First-principles data

crystal; case; method; remark; principal ⁷³Ge hyperfine value (smallest in size) [MHz]; principal ⁷³Ge hyperfine value (middle in size) [MHz]; principal ⁷³Ge hyperfine value (largest in size) [MHz]
Ge; substitutional aluminum complexed with substitutional nitrogen, at the measured lattice, charge -1, spin 1/2, about Cs symmetry, nucleus: Ge with 4 Ge at 2.45 Å, 4.06 Å from the atom with the most spin; HSE06 hybrid DFT; "this charge is never the stable one; the isotropic part lacks core polarization"; -13.8; -14.3; -19.0